{"compound": "amorphous Si73Ba21Y6 oxynitride with 60% N", "method": "r²SCAN+rVV10", "remark": "a learned potential made the glass; this method failed its lab check; its conductivities tend to be low", "kAF (T = 100 K) [W/(m·K)]": 0.319, "kAF (T = 150 K) [W/(m·K)]": 0.466, "kAF (T = 200 K) [W/(m·K)]": 0.577, "kAF (T = 250 K) [W/(m·K)]": 0.659, "kAF (T = 400 K) [W/(m·K)]": 0.806, "kAF (T = 500 K) [W/(m·K)]": 0.858}
{"compound": "amorphous Ge12As7S81 (at.%)", "method": "r²SCAN+rVV10", "remark": "a learned potential made the glass; this method failed its lab check; its conductivities tend to be low", "kAF (T = 100 K) [W/(m·K)]": 0.143, "kAF (T = 150 K) [W/(m·K)]": 0.155, "kAF (T = 200 K) [W/(m·K)]": 0.161, "kAF (T = 250 K) [W/(m·K)]": 0.165, "kAF (T = 400 K) [W/(m·K)]": 0.169, "kAF (T = 500 K) [W/(m·K)]": 0.170}